Calculated properties

Crystal & Symmetry & System & Method & Work function φ [eV] \\
\hline
Pd4S & P-421c & (100) surface, 7.7 Å film & DFT-PBEsol & 4.92 \\
WNbO$_{4}$(010) slab & Cmmm & film 7.0 angstroms in thickness & DFT-PBEsol & 5.27 \\